Within DFT (r2SCAN), P at the Σ13 (320)[001] symmetric tilt grain boundary in fcc Cu (1 solute atom per 0.69 nm²) (remark: this method missed its lab check) is found to have a solute binding energy at the most stable site relative to a substitutional site in bulk Cu, negative if bound of -0.80 eV.